Simulation summary

Task: estimate the r2SCAN+D3(BJ) result for triclinic C18H15IF3NO in P1.
Answer: formation energy -0.29 eV/atom

Q: What does LDA give for monoclinic Mg2HfO4 in C2/m?
A: The formation energy is -3.46 eV/atom.

Task: estimate the LDA result for trigonal Zr3Br2Cl4 in P3m1 (remark: doubtful: it includes the strain energy of another functional's geometry).
Answer: formation energy -2.02 eV/atom

Q: What does r2SCAN+D3(BJ) give for TaW3Se6Te2 in P-6m2 (remark: doubtful: it includes the strain energy of another functional's geometry)?
A: The formation energy is -0.52 eV/atom.

Q: What does PET-OMAD-S+D3(BJ) (machine-learned potential) give for rhombohedral Y5Sc3Sb6As2 in R-3m?
A: The formation energy is -1.20 eV/atom.

Q: What does r²SCAN give for orthorhombic CaFeIrGe2 in F222 (F222 order)?
A: The formation energy is -0.50 eV/atom.

Q: What does r²SCAN give for orthorhombic Ti6Co5Ni in Immm?
A: The formation energy is -0.41 eV/atom.

Q: What does r²SCAN give for Y2Ni3MnGe4 in P-4m2 (remark: doubtful)?
A: The formation energy is -0.69 eV/atom.

Q: What does SevenNet-0 (machine-learned potential) give for CdHg2S3 in Cc?
A: The formation energy is -0.29 eV/atom.

Task: estimate the HSE06 result for orthorhombic Sb4N6S in Pnnm.
Answer: formation energy 0.97 eV/atom

Task: estimate the MACE-MPA-0 (machine-learned potential) result for LaSeBr in Pnma.
Answer: formation energy -2.04 eV/atom

Task: estimate the TM result for hexagonal HfPdBi in P-62m.
Answer: formation energy -0.24 eV/atom